With r2SCAN+rVV10, we obtain for the 197Au Mössbauer spectrum of rhombohedral BaSrAuAl (R3m, #160) a quadrupolar splitting for Au of 2.94 mm/s, an EFG tensor eigenvalue V_zz for Au of 27.7 ×10²¹ V/m² and a (V_xx − V_yy)/V_zz at the Au site of 0.00.
With HSE06 + SOC, we obtain for electrons in CaAl2Si2-type BaCd2As2 a 600 K Seebeck coefficient when doped to 1e+18 carriers per cubic centimeter of -431 μV/K, a 600 K Seebeck coefficient when doped to 1e+19 carriers per cubic centimeter of -246 μV/K and a 600 K Seebeck coefficient when doped to 1e+20 carriers per cubic centimeter of -90 μV/K.
Calculations on Mg2AuBi (P4/mmm) with r2SCAN yield an Au quadrupolar coupling magnitude of 150 MHz and a highest Au NQR frequency of 74.9 MHz.
Calculations on holes in tetragonal ordered Mg0.4Zn0.6Se0.2S0.8 (I-4m2, #119) with HSE06 + SOC yield a (PF/τ)_max (300 K) of 28 ×10¹⁰ W/(m K² s), a (PF/τ)_max (600 K) of 52 ×10¹⁰ W/(m K² s) and a (PF/τ)_max (900 K) of 69 ×10¹⁰ W/(m K² s).
With r2SCAN+rVV10, we obtain for glassy Sb33Se67 an average Born effective charge of Sb of 2.99 e and an average Born effective charge of Se of -1.48 e.
Calculations on monoclinic La3MgC4 (C2/m, #12) with r2SCAN yield an elastic stiffness C55 of 38.9 GPa, an elastic stiffness C15 of -6.4 GPa, an elastic stiffness C25 of -29.0 GPa and an elastic stiffness C35 of 8.8 GPa.
Calculations on triclinic Rb2CaPd3F12 (P-1, #2) with r2SCAN yield an electron effective mass of 4.60 mₑ.
Calculations on tetragonal HgMn(SCN)4 (I-4, #82) with r2SCAN yield an EFG tensor eigenvalue V_zz for C of -3.62 ×10²¹ V/m².
Calculations on orthorhombic Ba2Lu2O5 (Ima2, #46) with GW (G0W0@r2SCAN) yield a theoretical E_g of 4.38 eV.
With r2SCAN+rVV10 with HSE06 band edges, we obtain for Bi2O2S(110) on a Cs2ZrCl6(111) substrate (remark: this method missed its lab check) a band offset CBM(Bi2O2S) − CBM(Cs2ZrCl6) of -1.26 eV.
Calculations on beta-Cu2V2O7 (C2/c, #15) (at 300 K) with r2SCAN yield a median phonon MFP for thermal transport of 7.4 nm and a median relaxation time of heat-carrying phonons of 3.2 ps.
Calculations on the 193Ir Mössbauer spectrum of trigonal CaCrIrO6 (P-31c, #163) with r2SCAN yield a quadrupolar splitting for Ir of 1.43 mm/s, an EFG tensor eigenvalue V_zz for Ir of 8.36 ×10²¹ V/m² and a (V_xx − V_yy)/V_zz at the Ir site of 0.85.
With r2SCAN, we obtain for monoclinic K2CN2 (C2/m, #12) (at 300 K) an intragrain lattice thermal conductivity along a for a grain size of 100 nm of 2.8 W/m-K, a κ_L along b in a single 100 nm grain of 2.6 W/m-K and a lattice thermal conductivity along the c axis within a single 100 nm grain of 3.1 W/m-K.
With r2SCAN with HSE06 band edges, we obtain for a rhenium dopant on a silicon site (Re_Si) in α-Si3N4 (site 6c at 0.08 0.51 0, in the growth that favours it most) an E_form at the VBM (q = -3) of 18.06 eV.
With HSE06, we obtain for the rhodium vacancy (V_Rh) in cubic HgRh2Se4 (Fd-3m, #227) (remark: further charges may be stable) an E(+/-) - E_VBM of 0.34 eV, an E_CBM - E(+/-) of 0.61 eV, an E(-/2-) - E_VBM of 0.57 eV, an E_CBM - E(-/2-) of 0.38 eV, an E(2-/3-) - E_VBM of 0.73 eV and an E_CBM - E(2-/3-) of 0.22 eV.
Calculations on a manganese dopant on an antimony site (Mn_Sb) in rhombohedral Sb2TeSe2 (R3m, #160) (site 3a at 0 0 0.21, in the growth that favours it most) with r2SCAN+rVV10 with HSE06 band edges (remark: further charges may be stable) yield a formation energy with the Fermi level at midgap of -0.07 eV.